DFT results

Formula  Symmetry  Case  Functional  Remark  Result
Li2InSb  No. 123  under biaxial strain of +2.4% in the (001) plane, other dimensions fixed  PBE+D3(BJ)  doubtful: the k-mesh, or the interpolation on it, may be too coarse  elastic strain energy 6.883 meV per atom; mean in-plane stress (negative in compression) 2.127 GPa
beta-zinc metaphosphate  -  +1% axial strain along [010] at fixed cross-section  GGA-PBEsol  -  elastic strain energy 0.108 meV per atom; longitudinal stress in uniaxial tension (+) or compression (−) 0.732 GPa
tetragonal zirconium oxide  -  -0.5% uniaxial strain parallel to [001]  GGA-PBE  -  elastic strain energy 0.268 meV per atom; longitudinal stress in uniaxial tension (+) or compression (−) -1.256 GPa
TaNb2P3  Cm  -4.5% uniaxial strain along [010]  MACE-MPA-0+D3(BJ) (machine-learned potential)  -  elastic strain energy 33.34 meV per atom; longitudinal stress in uniaxial tension (+) or compression (−) -15.51 GPa